| Crystal | Space group | System | Method | Result |
|---|---|---|---|---|
| Li4Zn3O5 | C2 | temperature: 300, carriers: holes, doping: 19 | DFT (r2SCAN) | second-best-axis μ_p at 300 K computed with AMSET 7 cm²/(V s); polar optical phonon (POP) fraction of intrinsic hole scattering at 300 K 95 %; AMSET-calculated mobility at 300 K for a hole concentration of 10¹⁹ cm⁻³ 7 cm²/(V s); AMSET electrical conductivity at 300 K for a hole concentration of 10¹⁹ cm⁻³ 12 S/cm; figure of merit zT at 300 K and optimal hole doping, using an assumed value of κ_l 0.22; hole deformation potential 0.8 eV |
| orthorhombic PtRb2S2 | Immm | temperature: 300, bands: hse06, carriers: holes, doping: 19 | AMSET (r²SCAN's bands fitted to HSE06's, with spin-orbit coupling) | second-best-axis μ_p at 300 K computed with AMSET 2 cm²/(V s); polar optical phonon (POP) fraction of intrinsic hole scattering at 300 K 97 %; AMSET-calculated mobility at 300 K for a hole concentration of 10¹⁹ cm⁻³ 8 cm²/(V s); AMSET electrical conductivity at 300 K for a hole concentration of 10¹⁹ cm⁻³ 12 S/cm; Seebeck coefficient calculated with AMSET at 300 K and a hole concentration of 10¹⁹ cm⁻³ 451 μV K⁻¹ |
| CuBe2BS4 | Pc | temperature: 300, carriers: holes, doping: 19 | DFT (r2SCAN) | second-best-axis μ_p at 300 K computed with AMSET 76 cm²/(V s); polar optical phonon (POP) fraction of intrinsic hole scattering at 300 K 83 %; intrinsic hole–polar-phonon scattering rate at 300 K 9.3 per ps; AMSET-calculated mobility at 300 K for a hole concentration of 10¹⁹ cm⁻³ 34 cm²/(V s); AMSET electrical conductivity at 300 K for a hole concentration of 10¹⁹ cm⁻³ 54 S/cm; hole deformation potential 1.7 eV |